| Formula | Symmetry | Theory | Field gradient Vzz (Ba) [×10²¹ V/m²] | Field gradient's asymmetry (Ba) | Quadrupole coupling size (Ba) [MHz] | Highest NQR line (Ba) [MHz] | Field gradient Vzz (Mg) [×10²¹ V/m²] | Field gradient's asymmetry (Mg) |
|---|---|---|---|---|---|---|---|---|
| Ba$_2$Mg$_6$AgGa | R$\bar{3}$m | r2SCAN | -6.12 | 0.00 | 34.9 | 17.5 | -1.91 | 0.11 |